According to ωB97X-D3(BJ), the reaction of WO(NH2)2F2 with NH3 to form WO(NH2)3F and HF in the gas phase has a W-N distance (new bond in the first product) of 1.94 Å, a W-N Mayer bond order (new bond in the first product) of 1.19, a Hirshfeld charge on the W in the first product of 0.78 e, a H-F distance (new bond in the second product) of 0.93 Å and a H-F Mayer bond order (new bond in the second product) of 0.97.
According to B3LYP-D4/C-PCM, aqueous-phase WO2(OH)-NHWO2OH (reactant state, dash marks the bond to be attacked) has a W-N distance (bond to the leaving group) of 1.965 Å.
According to ωB97X-D3(BJ), the gas-phase protolysis WH(NH2)Cp2 + NH3 → W(NH2)2Cp2 + H2 has a W-N distance (new bond in the first product) of 2.07 Å, a W-N Mayer bond order (new bond in the first product) of 1.03, a Hirshfeld charge on the W in the first product of 0.41 e, a H-H distance (new bond in the second product) of 0.76 Å and a H-H Mayer bond order (new bond in the second product) of 1.00.